Calculated properties

- tetragonal AlMoV2 (P4_2/mmc, No. 131): LDA E_form -0.17 eV atom⁻¹
- tetragonal Ga3Co4Ni (P4/mmm, No. 123): PBEsol E_form -0.21 eV atom⁻¹
- monoclinic TaPtCl6 (C2/m, No. 12): SevenNet-0 (machine-learned potential) (remark: doubtful: it includes the strain energy of another functional's geometry) E_form -0.95 eV atom⁻¹
- orthorhombic Mg2PbCdO4 (Pmm2, No. 25): rev-vdW-DF2 E_form -1.72 eV atom⁻¹
- trigonal InPbCsCl6 (P312, No. 149): PBEsol+D3(BJ) (remark: doubtful: it includes the strain energy of another functional's geometry) E_form -1.45 eV atom⁻¹
- tetragonal PbB2S4 (I422, No. 97): HSE06 E_form -0.51 eV atom⁻¹
- rhombohedral Cd6S5Te (R3, No. 146): r2SCAN E_form -0.74 eV atom⁻¹
- tetragonal Rh5ScSb (P4/mmm, No. 123): RPA@r2SCAN E_form -0.38 eV atom⁻¹
- monoclinic GaRhGd (C2/m, No. 12): PET-OMat-S (machine-learned potential) E_form -0.76 eV atom⁻¹
- rhombohedral ordered In0.4Ga0.6As0.6Sb0.4 (R3m, No. 160): r2SCAN E_form -0.29 eV atom⁻¹
- orthorhombic ordered Ba0.5Ca0.5HfO3 (Pmm2, No. 25): r2SCAN E_form -3.68 eV atom⁻¹
- tetragonal Ni5AuPt4 (P4/mmm, No. 123): PBEsol E_form -0.06 eV atom⁻¹